PBEsol predicts that the B4 MgSe (11$\bar{2}$0) surface (4.2 Å thick) has a surface energy of 0.43 J/m². PBE gives the orthorhombic ZrRuP (010) surface (7.7 Å thick) (remark: doubtful: it includes the strain energy of another functional's geometry) a surface energy of 2.29 J/m². MACE-MPA-0+D3(BJ) (machine-learned potential) gives the TiSiC$_{2}$ (11$\bar{2}$0) surface (P3m1, no. 156) (4.9 Å thick) a surface energy of 2.49 J/m². r²SCAN predicts that the (110) surface of Au (Im-3m) (11.5 Å film) (remark: doubtful: it includes the strain energy of another functional's geometry) has a surface energy of 0.86 J/m². Experiment gives Au (fcc, Fm-3m) a mean surface energy of 1.4 J/m² (solid surface tension). PBEsol predicts that the (001) surface of rock-salt SnSe (Fm-3m) (12.1 Å film) (remark: doubtful: it includes the strain energy of another functional's geometry) has a surface energy of 0.23 J/m². PBEsol predicts that the Ta$_{2}$NbN$_{3}$ (10$\bar{1}$0) surface (P$\bar{6}$2m, no. 189) (9.0 Å thick) has a surface energy of 3.56 J/m². MEAM (force field) predicts that the α-Fe (110) surface (9.9 Å thick) has a surface energy of 2.35 J/m². Measurements on Fe (Im-3m) find a mean surface energy of 2.1 J/m² (generally measured just below the melting point). rigid-ion Morse (force field) predicts that the SnSiO$_{4}$ (010) surface (Cmmm, no. 65) (16.1 Å thick) has a surface energy of 1.97 J/m². MEAM (force field) gives the PtNi$_{6}$ (100) surface (C2/m, no. 12) (10.0 Å thick) a surface energy of 1.75 J/m². LDA predicts that the rock-salt MnO (110) surface (Fm$\bar{3}$m, no. 225) (9.4 Å thick) (remark: not the ground state; doubtful: it includes the strain energy of another functional's geometry) has a surface energy of 1.46 J/m². PBE predicts that the (001) surface of CsGaS2-mC16 (C2/c) (13.8 Å film) has a surface energy of 0.36 J/m². PBEsol+U gives the WTiIr$_{2}$O$_{8}$ (010) surface (Immm, no. 71) (9.7 Å thick) (remark: doubtful: it includes the strain energy of another functional's geometry) a surface energy of 1.62 J/m². PET-OMat-S (machine-learned potential) gives the ReSTe (001) surface (F$\bar{4}$3m, no. 216) (10.0 Å thick) a surface energy of 0.56 J/m². r²SCAN gives the Ti$_{2}$GaAl (110) surface (Pmmm, no. 47) (6.9 Å thick) a surface energy of 1.79 J/m². RPBE predicts that the (110) surface of Ca4ZnO5 (I4/m) (15.9 Å film) (remark: doubtful: it includes the strain energy of another functional's geometry) has a surface energy of 1.12 J/m². PET-OMat-S (machine-learned potential) gives the (11-20) surface of B2NP (R3m) (4.3 Å film) a surface energy of 0.87 J/m².